{"compound": "Ag₂Se", "space_group": "#63", "system": "(100)-oriented surface, 4.6 Å film", "method": "GGA-PBEsol", "specific surface energy [J m⁻²]": 0.4}
{"compound": "wurtzite-derived ZnSiN₂", "system": "(010)-oriented surface, 9.5 Å film", "method": "RPBE", "remark": "doubtful: it includes the strain energy of another functional's geometry", "specific surface energy [J m⁻²]": 1.8}